Computed values

With DFT (r2SCAN), we obtain for WRuNi2 (I-4m2) a lattice constant a of 3.698 Å, a lattice parameter c of 7.345 Å, a theoretical density of 13.30 g/cm³, an average nearest-neighbour interatomic distance of 2.606 Å and a separation of the closest pair of atoms of 2.606 Å.

With rVV10, we obtain for ZrCu2S3 (P2_1/m, No. 11) (remark: without LO-TO splitting) a maximum zone-center phonon frequency (no LO-TO splitting) of 375 cm⁻¹.

Calculations on GaRuCa2 (R3m, No. 160) with hybrid DFT (HSE06) yield a V/N of 28.6 Å3/atom.

With mBEEF, we obtain for a (0 0 1)-oriented surface of NiRu2 (Cmcm, No. 63) (10.5 Å film) a computed band gap of 0.00 eV.